Calculated properties

At the PBE0-D3(BJ)//ωB97X-D3(BJ) level, LaCl2(NiPr2) → LaCl(NiPr2) + Cl (gas phase) (remark: not checked against measurements) shows a bond dissociation energy at 0 K of 5.29 eV. According to r²SCAN-D4//ωB97X-D3(BJ), the gas-phase dissociation LaPhCl2 → LaCl2 + Ph (remark: not checked against measurements) has a bond dissociation energy at 0 K of 3.13 eV. At the CCSD(T)//ωB97X-D3(BJ) level, ReBr5 → ReBr4 + Br (gas phase) (remark: not checked against measurements) shows a bond dissociation energy at 0 K of 2.00 eV. According to PBE0-D3(BJ)//ωB97X-D3(BJ), the gas-phase dissociation Co(NH2)(cod) → Co(NH2) + cod (cod: 1,5-cyclooctadiene) (remark: not checked against measurements) has a bond dissociation energy at 0 K of 2.07 eV. At the PBE0-D3(BJ)//ωB97X-D3(BJ) level, the gas-phase dissociation LaEt2(NH2) → LaEt(NH2) + C2H5 (remark: not checked against measurements) shows a bond dissociation energy at 0 K of 2.47 eV. At the CCSD(T)//ωB97X-D3(BJ) level, the gas-phase dissociation ZnEt2(OH2) → ZnEt(OH2) + C2H5 (remark: not checked against measurements) shows a bond dissociation energy at 0 K of 3.02 eV. At the CCSD(T)//ωB97X-D3(BJ) level, the gas-phase dissociation Ru(dmae) → Ru + dmae (dmae: 2-dimethylaminoethoxo) (remark: not checked against measurements; a ground state's spin is unsure; spin-contaminated; an atom's spin-orbit lowering may be too small) shows a bond dissociation energy at 0 K of 3.43 eV. According to CCSD(T)//ωB97X-D3(BJ), PtBr2(CO)2 → PtBr(CO)2 + Br (gas phase) (remark: not checked against measurements) has a bond dissociation energy at 0 K of 2.87 eV. According to PBE0-D3(BJ)//ωB97X-D3(BJ), the gas-phase dissociation Ti(NCO)(NMe2)3 → Ti(NCO)(NMe2)2 + NMe2 (remark: not checked against measurements) has a bond dissociation energy at 0 K of 3.26 eV. According to ωB97M-V//ωB97X-D3(BJ), the gas-phase dissociation NbCl4(OtBu) → NbCl3(OtBu) + Cl (remark: not checked against measurements) has a bond dissociation energy at 0 K of 3.07 eV. At the ωB97M-V//ωB97X-D3(BJ) level, the gas-phase dissociation Ru(NH2)(hfac)(CO)2 → Ru(hfac)(CO)2 + NH2 (hfac: hexafluoroacetylacetonato) (remark: not checked against measurements) shows a bond dissociation energy at 0 K of 2.12 eV. According to r²SCAN-D4//ωB97X-D3(BJ), the gas-phase dissociation MnCp(CO)2(PF3) → Mn(CO)2(PF3) + Cp (remark: not checked against measurements; the double hybrid and the other functionals disagree) has a bond dissociation energy at 0 K of 4.89 eV.